DFT results

bare, unpassivated (110) GaAs, surface As atom (bonded to 3 Ga, and to Ta of the adsorbate; 0.1 Å below the adsorbate-free surface's top heavy atom) beside intact adsorbed Ta(NMe2)5, coverage 0.74 × 10¹⁴ cm⁻²; r2SCAN+rVV10; minimum As–Ga bond length 2.41 Å; longest As-Ga bond distance 2.45 Å; substrate–adsorbate bond distance d(As–Ta) 2.99 Å
bare, unpassivated (110) In₀.₅Ga₀.₅As, surface As atom (bonded to 2 Ga and In, and to F of the adsorbate; 0.6 Å below the adsorbate-free surface's top heavy atom) beside reacted XeF2 (split into Xe (with no bond to the surface), F (on Ga) and F (on As)), coverage 0.69 × 10¹⁴ cm⁻²; r2SCAN+rVV10 (remark: the alloy is an ordered stand-in; other products may be lower); minimum As–Ga bond length 2.48 Å; longest As-Ga bond distance 2.58 Å; length of the As–In bond 2.65 Å; substrate–adsorbate bond distance d(As–F) 1.78 Å